First-principles data

crystal & system & method & remark & energy relative to AbbA BaaB stacking [meV per unit cell] & perpendicular distance between facing atomic planes of neighbouring layers [Å] \\
\hline
antiparallel bilayer of InSe midway between AbbA BaaB and AbbA CbbC stacking & site letters run upward through the stack, cations lowercase and anions uppercase & r²SCAN+rVV10 & not checked against measurements & 18.59 & 3.268 \\